DFT results

| Compound | Symmetry | Case | Theory | Remark | Result |
|---|---|---|---|---|---|
| oxidation of the Si-Si bond in the silicon cluster model SiH<sub>2</sub>(SiH<sub>3</sub>)-SiH<sub>3</sub> by H<sub>2</sub>O<sub>2</sub> in aqueous solution | - | 2 further explicit waters, etchant at 1 mol/L, multistep oxidation | ωB97M-V/C-PCM//B3LYP-D4 | this method missed its lab check | complexation free energy at 25 °C (reactant complex minus separated reactants) 32.1 kJ/mol; ΔG‡(TS1) vs. separated reactants (Si–O formation, 25 °C) 128.2 kJ/mol; free energy of the intermediate before bond cleavage with respect to the isolated reactants at 25 °C 120.9 kJ/mol; G(TS2) − G(separated reactants) at 25 °C (TS2: Si–O formation, Si–Si and O–O cleavage) 121.8 kJ/mol; ΔG of the product complex vs. separated reactants (25 °C) -464.9 kJ/mol |
| second transition state in the aqueous cleavage of the Ti-N bond of Ti(OH)3-NHTi(OH)3 (a cluster model of the oxidised surface of a nitride of Ti) by two HF | - | 3 further explicit waters, etchant at 1 mol/L, its parts already together, a path on which the metal first binds the new group; at this point: Ti-F forms | B3LYP-D4/C-PCM | - | imaginary-mode frequency ν<sub>i</sub> (magnitude) 102 1/cm |
| Mn at the coincidence interface of Ir(111) with bcc Ta(110) | - | one solute atom per 0.77 nm², matched at 6:5 surface cells, rotated by 19.5°, Ta strained by 0.8% and -1.3% | r2SCAN | not checked against measurements; an idealized interface, with no sites tried inside the Ta | lowest segregation energy, referenced to a substitutional site in bulk Ir (negative values favour segregation) -0.06 eV |
| 4H-SiC | P63mc | vanadium (V, which isn't a vacancy) on Si's site next to a vacancy of Si, on the hexagonal site of Si and the quasi-cubic site of Si, net spin 2 μB at charge -1 and 1 μB at charge -2 | DD-r²SCAN | the spin is unsure; a lower electronic state was found; from an extrapolated curve; such barriers missed their lab check, and real ones can be far lower | classical electron-capture energy barrier from the crossing of the configuration-coordinate curves, initial charge -1 0.17 eV |
| amorphous In-Ga-Zn-O (In:Ga:Zn = 1:2:1) | - | O atom (neighbours Ga at 1.82 Å (which has 4 O), Ga at 1.85 Å (4 O), Zn at 1.97 Å (4 O)), defect-free, quenched sample 5, 1 eV broadening, energy scale calibrated to ZnO's measured peak | LAK with a full core hole on r²SCAN geometries | such values missed their lab check; a learned potential made the glass | rising-edge energy at 0.25 Mb in the O K-edge absorption spectrum 532.23 eV; centre of gravity of the oxygen K-edge X-ray absorption spectrum over 528–548 eV 539.01 eV; O K-edge NEXAFS peak position (1st of 3) 534.7 eV; O K-edge absorption peak energy (2nd of 3 peaks) 537.4 eV; photon energy at the 3rd of 3 O K-edge absorption maxima 547.4 eV |
| quartz (SiO<sub>2</sub>) | P3<sub>2</sub>21 | point defect Os<sub>Si</sub>, charge +2, spin 1, about C2 symmetry, nucleus: O with 2 Si at 1.58 to 1.62 Å, 3.95 Å from the atom with the most spin, mean of 2 alike | DD-PBE0 on HSE06 geometries | the ground state is unsure | Fermi contact hyperfine coupling a<sub>iso</sub> of ¹⁷O -0.33 MHz; anisotropic ¹⁷O hyperfine coupling constant b (A∥ = a + 2b) -0.53 MHz; ¹⁷O quadrupolar coupling constant C<sub>Q</sub> -5.60 MHz; atomic spin population (Voronoi partitioning) 0.004 electrons |
| monoclinic HfO<sub>2</sub> | P2<sub>1</sub>/c | point defect Cd<sub>Hf</sub>, charge -1, spin 1/2, about C1 symmetry, nucleus: O with 3 Hf at 2.13 to 2.20 Å and 1 Cd at 2.35 Å, 2.67 Å from the atom with the most spin | PBEsol on HSE06 geometries | this charge is never the stable one | Fermi contact hyperfine coupling a<sub>iso</sub> of ¹⁷O -2.56 MHz; anisotropic ¹⁷O hyperfine coupling constant b (A∥ = a + 2b) -5.92 MHz; ¹⁷O quadrupolar coupling constant C<sub>Q</sub> -0.91 MHz; atomic spin population (Voronoi partitioning) 0.036 electrons |
| amorphous In-Zn mixed oxide with a molar In-to-Zn ratio of 2:1 | - | In atom (neighbours O at 2.12, 2.12, 2.16, 2.17, 2.18 and 2.26 Å; nearest metal In at 3.10 Å), defect-free, quenched sample 4 | HSE06 ΔSCF on r²SCAN geometries | not checked against measurements; a learned potential made the glass | In 3d core-level binding energy shift relative to the In average in the defect-free film -0.32 eV |
| amorphous Cu<sub>50</sub>Zr<sub>50</sub> with one added Nb atom | - | relaxed from the largest voids, mean over sites | RPBE on r²SCAN geometries | not checked against measurements; a learned potential made the glass; other atoms move most in some hops | solution energy at the saddle point of the lowest-barrier hop, relative to bulk Nb 1.67 eV |
| clean NiSi(010) surface (indexed in Pnma with b as the shortest axis) | - | C atom (bonded to 3 H and C; one of 2 alike) of intact adsorbed AlMe2(OiPr), coverage 0.44 per nm² | r²SCAN ΔSCF on r²SCAN+rVV10 geometries | its lab check passed, but had no case like this; the thin slab distorts; the surface is metastable, as it has a lower form; at best metastable, as a reacted form is lower | C 1s core-level binding energy relative to E<sub>F</sub> (calibrated against one experimental peak) 285.05 eV |
| Ta | Im-3m | Ta-site Mn at an edge dislocation with b ∥ ⟨100⟩, Burgers vector ⟨100⟩, line along ⟨011⟩, glide plane (011), one defect per 9.3 Å of line | RPBE on PBEsol geometries | the same calculation in r2SCAN missed its lab check | segregation energy to the dislocation, sign chosen so that positive means attraction 1.39 eV |
| zinc-blende SiGe | F-43m | interstitial O next to interstitial O, an ordered alloy, charge 0, Cs symmetry, local vibrational mode: the 4th highest of 7, mainly a stretch of Ge-O | r2SCAN | - | modal KE fraction on the other defect O 0.43; squared amplitude of the normalized mass-weighted eigenvector on a Si atom 1.61 Å from the defect O 0.26; squared amplitude of the normalized mass-weighted eigenvector on a Ge atom 1.83 Å from the defect O 0.17; fractional contribution of one of the defect's two oxygen atoms to the kinetic energy of the mode 0.07; squared amplitude of the normalized mass-weighted eigenvector on a Ge atom 1.81 Å from the defect O 0.02; angle of the mode eigenvector to a ⟨100⟩ axis at the second of the defect's two oxygen atoms 1 degrees |